First-principles data

* Hf6VSb2 [P-62m]: r2SCAN (remark: metallic, and in good metals electrons carry most of the heat) B/G ratio 2.49, v_l 3.91 km/s, shear wave velocity 2.00 km/s, mean sound velocity v_m 2.24 km/s, θ_Debye 241 K, κ_ph,min 0.58 W/mK
* monoclinic TlCoZrSe3 [P2_1/m]: r2SCAN ⟨μ_spin(Co)⟩ including induced moments 1.84 μ_B